M-phase (P21/c) Hf0.5Zr0.5O2 (001) film with 6 layers of metal ions and vacuum on both sides, Hf and Zr alternating by plane, 2×1 in-plane cell, bare surfaces, substitutional Ga on Hf (2) and O vacancies (1) per 53 Å² cell, dopants in the subsurface cation layer at the face with the lower undoped vacuum level by PBEsol on r²SCAN+rVV10 geometries (remark: not checked against measurements; includes a lasting rearrangement of the host) => Ga solution energy with β-Ga2O3 as the Ga source and monoclinic HfO2 as the sink 0.514 eV per Ga, vacuum-level step of the doped film minus that of the undoped film (each as the originally higher-level face minus the other) -0.49 eV
clean α-Al2O3(0001) surface, recoil ejection of Al from the surface, Al recoil of 24.06 eV, one trajectory, polar 50° from the outward normal, azimuth random among open directions, Al outermost with 3 bonds to surface O atoms, 1.37 nm² cell, 0 K by r²SCAN molecular dynamics => maximum restoring force on the Al atom 6.06 eV/Å, upward shift of the aluminum atom where the force is largest 1.47 angstrom, zenith angle of the direction of travel as the ejected Al clears the surface 62 deg, kinetic energy of Al parallel to the surface at the moment of escape 5.32 eV, slab KE as Al clears the surface 1.87 eV, maximum atomic displacement in the slab as the Al atom clears the surface 0.37 angstrom
zincblende GaAs (space group F-43m), defect pair of C substituting for As and a Ga-on-As antisite, charge +1, Cs symmetry, local vibrational mode: the highest of 3 by r2SCAN (remark: the structure may be metastable in r2SCAN; the ground state's spin is unsure) => harm. freq. 575 cm⁻¹, harmonic mode frequency ω (64-site supercell, Brillouin zone sampled at one point) 591 cm⁻¹, harmonic LVM frequency (defect carbon as ¹³C instead of ¹²C) 554 cm⁻¹
gaseous Ti(NMe2)(OH)3, name: (dimethylamido)trihydroxotitanium by binary-encounter-Bethe (BEB) theory on G0W0 levels//ωB97X-D3(BJ) (remark: not checked against measurements) => kiz (Maxwellian, Te = 2 eV) 4.4e-16 m³/s, kiz (Maxwellian, Te = 3 eV) 3.5e-15 m³/s, kiz (Maxwellian, Te = 5 eV) 2.3e-14 m³/s, kiz (Maxwellian, Te = 10 eV) 1.2e-13 m³/s
Si0.5Ge0.5(100), with OH on each dimer's Si and H on its Ge, on alternate sides of the row, surface Si atom (bonded to O, Si and Ge, and to O of the adsorbate; 1.4 Å below the adsorbate-free surface's top heavy atom) beside reacted RuO4 (split into O2Ru (on Ge and Si), O (on Si) and O (on Ge and Si)), coverage 0.82 per nm² by HSE06 ΔSCF on r²SCAN+rVV10 geometries (remark: its lab check passed, but had no case like this; one random arrangement of the alloy; other products may be lower) => EB(Si 2p3/2) (adsorbate-free surface E_vac = 0, calibrated to one experimental line) 104.97 eV, Si 2p3/2 binding energy shift relative to the substrate peak 1.23 eV
cubic MgO (space group Fm-3m), Ti substituting for Mg, total spin moment of 0 μB in the +2 charge state and 1 μB in the +1 charge state by HSE06 => ΔQ in the one-dimensional configuration coordinate diagram (+2/+1) 1.14 amu^½ Å, peak atomic displacement for the +2/+1 charge-state pair 0.12 angstrom
m-HfO2(001) on a-SiO2, Si atom (bonded to 3 O at 1.65 to 1.66 Å and 1 Si at 2.42 Å; 1.4 Å from the defect's centre; 5.2 Å into the amorphous SiO2 from the interface) at an O vacancy (charge 0; 6.2 Å into the amorphous SiO2 from the interface) in a stack by PBEsol ΔSCF on HSE06 geometries (remark: atoms' shifts narrowly missed their lab check; one small model of the interface; the frozen core made Si's shifts 12% too large in test molecules) => Si 2p core-electron binding energy shift (ΔCEBE), zeroed at the interior average of the amorphous SiO2 film without the defect -0.48 eV, Si 2p core-level shift in the initial-state approximation, relative to the average for atoms inside the amorphous SiO2 in the absence of the defect 0.04 eV, Si 2p final-state shift, referenced to the mean peak position in the interior of the pristine amorphous SiO2 -0.52 eV
gas-phase dissociative electron attachment e⁻ + YH(tBu)2 → Y(tBu)2 + H⁻ by PBE0-D3(BJ)//ωB97X-D3(BJ) (remark: not checked against measurements) => thermochemical reaction threshold ΔE(0 K) 2.33 eV
amorphous Ga-Zn-O with Ga:Zn = 1:5, Ga atom (bonded to 4 O at 1.80 to 1.89 Å) (the higher in coupling of 2 such), defect-free, melt-quenched sample 3 by LAK on r²SCAN geometries (remark: such values missed their lab check; a learned potential made the glass) => nuclear quadrupole coupling constant C_Q of ⁷¹Ga 10.9 MHz
tetragonal Nb4N3 (space group I4/mmm), Li at an interstitial site by RPBE on r²SCAN geometries (remark: not checked against measurements) => solution energy of Li relative to bulk Li 3.31 eV
amorphous In-Ga-O with In:Ga = 2:1, In atom (neighbours O at 2.06, 2.08, 2.10, 2.18 and 2.18 Å; nearest metal Ga at 3.01 Å; 3.03 Å from the defect) at interstitial H (charge +1; as a hydroxyl; nearest metals In at 2.5 Å, In at 2.6 Å, In at 2.8 Å, Ga at 2.9 Å and In at 3.0 Å) by LAK on r²SCAN geometries (remark: such values missed their lab check, which had only other elements; a learned potential made the glass; includes a lasting rearrangement of the glass) => C_Q(¹¹⁵In) 333 MHz, ηQ 0.32
As vacancy near the pseudomorphic In0.5Al0.5As/In0.5Ga0.5As(001) interface, 0.7 Å into the In0.5Ga0.5As from interface 1, at a site bonded to 1 Al + 1 Ga + 2 In by HSE06 (remark: one site in one model; shallow levels aren't counted) => thermodynamically stable charge state for all Fermi levels in the In0.5Ga0.5As gap 1 e
HfZrO4 (space group Pc), vacancy of Hf, net spin 1 μB at charge -1 and 0 μB at charge -2 by HISS (remark: such values missed their lab check) => structural relaxation energy of the q = -1 state from the atomic positions of the q = -2 state 1.66 eV, HR factor, q = -1, starting at the q = -2 geometry 38, effective phonon energy at charge -1, -1/-2 configuration coordinate 40 meV, structural relaxation energy of the q = -2 state from the atomic positions of the q = -1 state 1.69 eV, HR factor, q = -2, starting at the q = -1 geometry 37, effective phonon energy at charge -2, -1/-2 configuration coordinate 42 meV
amorphous oxide with a metal composition of In:Ga:Zn = 2:3:1, In atom (with a share of the trapped electrons; neighbours O at 2.18, 2.19, 2.23 and 2.24 Å; nearest metal Ga at 2.69 Å; 3.87 Å from the defect) at an O vacancy holding one H (charge -1; as H on metal; the missing O was bonded to 1 In, 1 Ga and 2 Zn; nearest metals Zn at 1.8 Å, Zn at 1.9 Å, Ga at 2.1 Å, In at 2.4 Å and In at 3.4 Å) by r²SCAN ΔSCF (remark: not checked against measurements; a learned potential made the glass; metals trap two of the electrons, and in HSE06 such forms are almost never as stable as charge +1; without the cell's charged background, about 0.2 eV higher per unit of positive charge) => In 3d binding energy relative to the average for indium in the defect-free film -0.62 eV
wurtzite AlN (space group P63mc), Si on Al's site next to Ti on Al's site, charge 0, spin 1, about C1 symmetry, nucleus: Si with 4 N at 1.72 to 1.79 Å, part of the defect, 3.17 Å from the atom with the most spin by DD-PBE0 on HSE06 geometries => spin-up minus spin-down electron count in the atom's Voronoi cell 0.013 electrons
monoclinic ZrO2 (space group P21/c), Mn on Zr's site, net spin 4 μB at charge +1 and 3 μB at charge 0 by HSE06 (remark: the spin is unsure; such values missed their lab check) => effective phonon energy at charge +1, +1/0 configuration coordinate 32 meV, structural relaxation energy of the q = 0 state from the atomic positions of the q = +1 state 1.17 eV, HR factor, q = 0, starting at the q = +1 geometry 30, effective phonon energy at charge 0, +1/0 configuration coordinate 33 meV, emission FWHM at 0 K for electron capture in charge state +1 0.54 eV
polar orthorhombic (Pca21) HfO2 with Sr on 3.12% of the cation sites, compensating vacancies on 1.56% of the O sites and uncompensated vacancies on 3.12% of the O sites, stress-free, one quasi-random Hf31SrO61 cell, single domain, axis 1 the long one and 3 along the polarization as counted from fluorite by HSE06 (remark: not checked against measurements) => piezo coefficient d33 -2.1 pm/V, piezo coefficient d31 -3.3 pm/V, piezo coefficient d32 -1.6 pm/V, piezo coefficient d15 -3.8 pm/V, piezo coefficient d24 5.0 pm/V, effective piezoelectric coefficient d33,f of a clamped film along c -3.57 pm/V
hexagonal Pd2Si (space group P-62m), Fe2P structure, sheared on the (11-20) plane in the [0001] direction, all other stresses zero by PBEsol => true shear stress at a shear strain of 15.8% 12.9 GPa, true shear stress at a shear strain of 16.6% 12.4 GPa, true shear stress at a shear strain of 17.5% 11.0 GPa
wurtzite GaN (space group P63mc), vacancy of Ga next to interstitial F, net spin 1 μB at charge +1 and 2 μB at charge 0 by HSE06 (remark: the spin is unsure; may be a broken-symmetry spin state; the same atoms are lower as another defect; such values missed their lab check) => structural relaxation energy of the q = +1 state from the atomic positions of the q = 0 state 0.64 eV, HR factor, q = +1, starting at the q = 0 geometry 17, effective phonon energy at charge +1, +1/0 configuration coordinate 32 meV, structural relaxation energy of the q = 0 state from the atomic positions of the q = +1 state 0.48 eV, HR factor, q = 0, starting at the q = +1 geometry 12, effective phonon energy at charge 0, +1/0 configuration coordinate 32 meV
transition state of the gas-phase reaction RuCp2 + Si(OH)(OSiH3)3 → RuCp(OH) + Si(OSiH3)3(cyclo[CHCHCHCHCH]), singlet path, step 1 of 2; second reactant: a molecular model of a lone silanol; surface modeled: silica by ωB97X-D3(BJ) (remark: another of the model's groups binds in the highest saddle, which may lie too low) => silicon–carbon distance for the bond that the reaction forms 2.19 angstrom, Si–C Mayer BO (bond made in the reaction) 0.53
amorphous In-Zn-O with In:Zn = 1:5, O atom (neighbours Zn at 1.88 Å (which has 4 O), Zn at 1.94 Å (4 O), Zn at 2.02 Å (4 O), In at 2.15 Å (6 O)), quenched structure 4, no defects, broadening of 1 eV, energy axis shifted so the ZnO peak matches experiment by r²SCAN with a full core hole (remark: not checked against measurements; a learned potential made the glass) => oxygen K-edge photoabsorption cross section at peak 1 of 2 0.91 Mb, cross section at the 2nd of 2 maxima in the O K-edge NEXAFS 1.21 Mb
Fe substituting for In near the a-HfO2/a-In3GaZn2O8 interface, 6-coordinated site (all O) in amorphous In3GaZn2O8, 0.7 Å away from interface 2 by HSE06 (remark: one site in one model) => total spin moment in charge state +2 3 Bohr magnetons, minimum bond length at the Fe atom (Fe–O bond), charge state +2 1.695 angstrom, q_IAO(Fe), charge state +2 1.71 e, peak single-atom spin from Hirshfeld population analysis, on Fe, in the +2 charge state 2.60 Bohr magnetons
MgZn7Se8 (space group F-43m), Ba on Zn's site, an ordered alloy, on the 4b site with 4 Se neighbours at a mean 2.47 Å by DD-RSH-CAM => (+1/0) donor level above the valence band 0.40 eV, (+1/0) donor level below the conduction band 2.80 eV
CuAl2 (space group I4/mcm), randomly placed Pd atoms on Cu sites, 2.9 per 100 lattice sites, or 9% of the Cu sites by r²SCAN on PBEsol geometries => Fermi-level DOS per atom 0.32 states/(eV atom)